Computed values

1. Cd3Hg2Zn3S8 in P3m1, No. 156: optB88-vdW (remark: doubtful: it includes the strain energy of another functional's geometry) ΔE_f -0.68 eV atom⁻¹
2. MoWSi2C4 in P3m1, No. 156: r2SCAN+SOC ΔE_f 0.13 eV atom⁻¹
3. Ag2CuPSe4 in I-4: GAM ΔE_f -0.09 eV atom⁻¹
4. Al5AsSb4 in Imm2, No. 44: PBEsol ΔE_f -0.17 eV atom⁻¹